Calculated properties

SnHgAs2 (space group I-42d, No. 122), (211) slab / r2SCAN meta-GGA / surface energy γ: 0.45 J/m2